{"formula": "(101) alpha-CuAlBr₄ surface", "sg": "P-42c, #112", "case": "5.0 Å film", "xc": "GAM", "ionization potential [eV]": 6.04}
{"formula": "iron bismuth fluoride (FeBi₂F₈)", "sg": "C2/m, #12", "case": "(100) surface, 9.3 Å film", "xc": "HSE06", "ionization potential [eV]": 4.64}
{"formula": "(100) ordered InSe₀.₅S₀.₅ surface", "sg": "Pmn2₁, #31", "case": "10.1 Å film", "xc": "HSE06", "ionization potential [eV]": 6.00}
{"formula": "MoO₂Cl₂", "sg": "Pmc2₁, #26", "case": "two-dimensional structure, 2 layers", "xc": "r2SCAN+rVV10", "ionization potential [eV]": 8.39}
{"formula": "beryllium silver tin sulfide (BeAg₂SnS₄)", "sg": "I-42m, #121", "case": "(100) surface, 5.2 Å film", "xc": "mBEEF", "ionization potential [eV]": 5.81}
{"formula": "HoSF", "sg": "P4/nmm", "case": "(100) surface, 7.5 Å film", "xc": "PBEsol", "ionization potential [eV]": 5.95}
{"formula": "titanium platinum selenide (Ti₂Pt₃Se₁₀)", "sg": "C2/m, #12", "case": "two-dimensional structure, 1 layer", "xc": "LDA", "ionization potential [eV]": 5.47}
{"formula": "(110) ordered HgSe₀.₅Te₀.₅ surface", "sg": "I-42d, #122", "case": "6.7 Å film", "xc": "r2SCAN", "ionization potential [eV]": 5.28}
{"formula": "tin titanium oxide (SnTiO₃)", "sg": "P2₁/m, #11", "case": "(010) surface, 7.5 Å film", "xc": "optB86b-vdW", "ionization potential [eV]": 6.08}
{"formula": "(100) ordered Mg₀.₅Zn₀.₅O surface", "sg": "P4/nmm, #129", "case": "9.0 Å film", "xc": "r2SCAN+rVV10", "ionization potential [eV]": 4.83}
{"formula": "(110) MgCN₂ surface", "sg": "I-42d, #122", "case": "6.3 Å film", "xc": "vdW-DF2", "ionization potential [eV]": 6.67}
{"formula": "(001) LiScSi₂O₆ surface", "sg": "C2/c, #15", "case": "7.5 Å film", "xc": "r2SCAN+D3(BJ)", "ionization potential [eV]": 6.13}
{"formula": "lanthanum oxide (LaO₂)", "sg": "Amm2, #38", "case": "(010) surface, 3.7 Å film", "xc": "r2SCAN", "ionization potential [eV]": 3.95}
{"formula": "cesium mercury tin telluride (Cs₂HgSnTe₄)", "sg": "I-42m, #121", "case": "(100) surface, 4.5 Å film", "xc": "HISS", "ionization potential [eV]": 5.68}
{"formula": "sodium iridium sulfide (NaIrS₂)", "sg": "P-3m1, #164", "case": "(10-10) surface, 12.6 Å film", "xc": "PBEsol", "ionization potential [eV]": 4.52}
{"formula": "(010) ordered Mg₀.₂₅Zn₀.₇₅S surface", "sg": "Cm, #8", "case": "5.8 Å film", "xc": "r2SCAN", "ionization potential [eV]": 6.43}
{"formula": "(100) ScCuSSe surface", "sg": "C2/m, #12", "case": "12.4 Å film", "xc": "HSE06", "ionization potential [eV]": 5.20}
{"formula": "potassium iridium sulfide (KIrS₂)", "case": "(11-20) thin film, about 11 Å thick (on the ordered crystal's own axes), with Ag for the outermost K", "xc": "optPBE-vdW", "ionization potential [eV]": 5.24}
{"formula": "(010) AgInSTe surface", "sg": "Cc, #9", "case": "8.6 Å film", "xc": "HSE06", "ionization potential [eV]": 6.11}
{"formula": "(11-20) ordered Mg₀.₂Cd₀.₂Hg₀.₆S surface", "sg": "R3m, #160", "case": "8.3 Å film", "xc": "r2SCAN+D3(BJ)", "ionization potential [eV]": 6.05}
{"formula": "ordered GaSe₀.₅S₀.₅", "case": "Sb replacing Se (Sb_{Se}) in a sheet, 1 in 8", "xc": "HSE06", "remark": "doubtful", "ionization potential [eV]": 6.20}
{"formula": "(110) ordered In₀.₅Al₀.₅As₀.₅Sb₀.₅ surface", "sg": "Pmn2₁, #31", "case": "3.7 Å film", "xc": "optB86b-vdW", "ionization potential [eV]": 5.31}
{"formula": "zirconium titanium selenide (ZrTi₂Se₆)", "sg": "C2/m, #12", "case": "two-dimensional structure, 1 layer", "xc": "r2SCAN+D3(BJ)-ATM", "ionization potential [eV]": 5.50}
{"formula": "lanthanum niobium oxide (LaNbO₄)", "sg": "Cmc2₁, #36", "case": "(010) surface, 14.6 Å film", "xc": "HSEsol", "ionization potential [eV]": 7.22}
{"formula": "lanthanum bismuth oxide (LaBiO₄)", "sg": "C2/c, #15", "case": "(001) surface, 4.1 Å film", "xc": "BLYP", "ionization potential [eV]": 5.63}
{"formula": "(11-20) anti-CdCl2-type Cs₂O surface", "sg": "R-3m, #166", "case": "10.3 Å film", "xc": "PBEsol", "ionization potential [eV]": 2.27}
{"formula": "(010) ordered Mg₀.₅Cd₀.₅S surface", "sg": "Pna2₁, #33", "case": "4.1 Å film", "xc": "HSE06", "ionization potential [eV]": 7.05}
{"formula": "(11-20) MgCd₂S₂Te surface", "sg": "P3m1, #156", "case": "8.5 Å film", "xc": "HISS+SOC", "ionization potential [eV]": 6.12}
{"formula": "(001) TiSiO₄ surface", "sg": "P-42₁m, #113", "case": "11.4 Å film", "xc": "TASK", "ionization potential [eV]": 5.16}
{"formula": "Rb2RuCl5Br", "sg": "I4mm", "case": "(100) surface, 3.5 Å film", "xc": "HSE06", "ionization potential [eV]": 6.97}
{"formula": "chromium aluminum fluoride (CrAlF₆)", "sg": "R-3, #148", "case": "(11-20) surface, 7.4 Å film", "xc": "r2SCAN", "ionization potential [eV]": 8.40}
{"formula": "gallium aluminum nitride (GaAl₂N₃)", "sg": "I-4m2, #119", "case": "(100) surface, 4.7 Å film", "xc": "PBEsol", "ionization potential [eV]": 5.34}